First-principles data

A Cd_Si center in 4H-silicon carbide (P63mc, no. 186) (4H polytype, Si(h) site, q = -2, no phonon-carrier scattering, defect concentration 1×10²⁰ cm⁻³, directionally averaged) was studied in HSE06 (partly with r2SCAN force constants) + T-matrix and Boltzmann transport (remark: the same calculation in r2SCAN missed its lab check on dopants that give free carriers; the defect's scattering is probably a little low; from a small supercell, whose images affect the defect strongly), where its phonon thermal conductivity at 300 K with defect-induced force-constant changes but no mass difference equals 302 W/mK.

an adlayer of TaCp on Al-terminated Al3Ta(110) (simulation cell of 1.86 nm² in the surface plane) was studied in r2SCAN+rVV10//rev-vdW-DF2 (remark: not checked against measurements; lies above a mixture of thinner and denser layers in rev-vdW-DF2; the program warned about an electronic state), where its average formation energy per adsorbate at a coverage of 3.2 nm⁻², relative to bulk Ta and gas-phase CH4 and H2 equals 5.53 eV.

Within ωB97M(2) with measured sublimation enthalpies, the reaction 1/2 [Al(N(CH3)2)3]2(g) + 1/3 [CuI]3(g) → Cu(s) + Al(N(CH3)2)2I(g) + CH3NCH2(g) + 1/2 H2(g) (remark: the same calculation in ωB97M-V missed its lab check) is found to have an enthalpy change of the reaction at 298 K of 1.87 eV.

Within r2SCAN+rVV10, wurtzite Al0.67Sc0.33N doped with 16.7% B on the cation sites ((0001) film, -1% epitaxial strain, one Al24Sc16B8N48 SQS supercell, single-domain state) (remark: not checked against measurements) is found to have a piezoelectric constant e33 of 2.13 C m⁻², a piezoelectric constant e31 of -0.69 C m⁻², a piezoelectric constant e15 of -0.26 C m⁻² and an e31,f of -1.88 C m⁻².

An In atom (with a share of the trapped electrons; neighbours O at 2.11, 2.18, 2.26 and 2.40 Å; nearest metal In at 3.18 Å; 1.63 Å from the defect) at an O vacancy (charge 0; the missing O was bonded to 2 In and 1 Ga; nearest metals In at 1.6 Å, In at 1.8 Å, In at 2.7 Å, Ga at 2.8 Å and Ga at 3.4 Å) in amorphous mixed oxide of indium, gallium and zinc in the atomic proportions 2:1:1 was studied in DFT (r2SCAN) (remark: not checked against measurements; a learned potential made the glass; with the core hole its sign may differ), where its initial-state In 1s core-level shift (CLS) from the mean In binding energy in the defect-free film equals 0.34 eV and its initial-state contribution to the In 1s binding energy shift, referenced to the same atom with no defect present equals 0.48 eV.

Within hybrid DFT (HSE06), Pb on Zn's site in Zn2SnO4 (P4122) (on the 4c site with 4 O neighbours at a mean 1.99 Å) is found to have a nearest-neighbour distance dNN of Pb (neighbour: O), charge +2 of 2.03 angstrom, a lead displacement from the lattice site in the +2 charge state of 0.02 angstrom, a nearest-neighbour distance dNN of Pb (neighbour: O), charge +1 of 2.14 angstrom, a lead displacement from the lattice site in the +1 charge state of 0.02 angstrom, a nearest-neighbour distance dNN of Pb (neighbour: O), charge 0 of 2.24 angstrom and a lead displacement from the lattice site in the 0 charge state of 0.03 angstrom.

the β polymorph of Ga2O3 (C2/m) with 9.5×10²⁰ indium atoms per cm³ in place of 2.5% of its gallium atoms (neutral dopant in a periodic supercell, site coordinated by 6 O, undoped r2SCAN lattice parameters, without SOC) was studied in HSE06 on r2SCAN geometries (remark: not checked against measurements), where its cell volume times rms matrix element of the dopant potential between conduction states separated by 0.67 Å⁻¹ and lying 1.19 eV from the band edge equals 16 eV Å³.

an isolated system of one neutral helium atom and one neutral tin atom (head-on impact, CM-frame energies, lowest electronic state obtained) was studied in scalar-relativistic r2SCAN (remark: not checked against measurements), where its turning-point distance for a collision energy of 1000 eV equals 0.2832 angstrom and its turning-point distance for a collision energy of 3000 eV equals 0.1605 angstrom.